Tl₂Zr₃C₂ (space group P6₃/mmc); PBEsol; bulk modulus K 120 GPa
BaTh3RuS3 (space group P4/mmm); r²SCAN+rVV10; bulk modulus K 84 GPa
K2InIO6 (space group Fm-3m); r2SCAN; bulk modulus K 134 GPa
CuPt-ordered GaInAs₂; r2SCAN; bulk modulus K 63 GPa
NiN₂O₆ (space group P2₁/c); r²SCAN+U+rVV10; bulk modulus K 48 GPa
Y₃SrSi₄ (space group Cmcm); r²SCAN+rVV10; bulk modulus K 81 GPa
Ni₂HoB₂ (space group C2/c); r2SCAN; bulk modulus K 177 GPa
Rh₄Ga₄Cu₆YLaO₂₄ (space group Fd3̄); r2SCAN; bulk modulus K 230 GPa
Rh₃MgGe₂ (space group Pnma); r2SCAN; bulk modulus K 131 GPa
Au₇Sr₄ (space group P2/m); r²SCAN+rVV10; bulk modulus K 50 GPa
AlFe₄Si₃ (space group R3); r2SCAN; bulk modulus K 179 GPa
Hf₄Ca₃NaN₈ (space group R3̄m); r2SCAN; bulk modulus K 168 GPa